First-principles data

Crystal; Space group; System; Functional; Result
W2Mo5 intermetallic; C2/m; pressure: 5 GPa; r²SCAN; "distance from tungsten to the furthest atom in its first coordination sphere 2.728 angstrom; volumetric change -1.681 %"
tungsten vanadium carbide (WVC2); Pmm2; under biaxial strain of -1.5% in the (100) plane; PBE; "distance from tungsten to the furthest atom in its first coordination sphere 2.171 angstrom; lattice strain perpendicular to the (100) planes 0.616 %"
ordered W0.5Mo0.5Ge0.5Si1.5; Pm; under biaxial strain of +2% in the (001) plane; PBEsol; "distance from tungsten to the furthest atom in its first coordination sphere 2.712 angstrom; lattice strain perpendicular to the (001) planes -0.719 %"
W3Ag intermetallic; Cmmm; pressure: 1.5 GPa; PBEsol; "distance from tungsten to the furthest atom in its first coordination sphere 3.207 angstrom; volumetric change -0.597 %"
ordered W0.5Mo0.5S0.5Te1.5; Imm2; under biaxial strain of -3% in the (010) plane; rev-vdW-DF2; "distance from tungsten to the furthest atom in its first coordination sphere 2.722 angstrom; lattice strain perpendicular to the (010) planes 1.768 %"
TaW3 intermetallic; Ama2; +0.75% [001] uniaxial strain; PBE; "distance from tungsten to the furthest atom in its first coordination sphere 3.194 angstrom; avg. transverse strain ε_T -0.267 %"
tungsten titanium vanadium oxide (WTiV2O8); P2/m; +1.5% [001] uniaxial strain; PBE; "distance from tungsten to the furthest atom in its first coordination sphere 2.018 angstrom; avg. transverse strain ε_T -0.544 %"
W3SnSe5Te3; Pm; -3% [010] uniaxial strain; PBE+D3(BJ); "distance from tungsten to the furthest atom in its first coordination sphere 2.770 angstrom; avg. transverse strain ε_T 0.621 %"